Calculated properties

Crystal & Symmetry & System & Method & Remark & Result \\
\hline
In$_{3}$GaTe$_{4}$ & - & free-standing 2D crystal, +1.5% biaxial strain in its plane & HSE06@PBE & - & calculated lowest direct bandgap 1.659 eV \\
Cu3O2Se & P-6m2 & - & GGA-PBE & doubtful & density of states N(E) averaged over approximately E$_{F}$ ± 0.4 eV 0.563 states/eV per atom \\